DFT results

Task: estimate the PBEsol on HSE06 geometries result for the Mn(Si) defect in Si-I (net charge -1, S = 2 spin state, roughly Cs-symmetric) (remark: may be spin-contaminated).
Answer: net spin on all the Mn atoms 3.67 electrons and net spin on all the Si atoms 0.33 electrons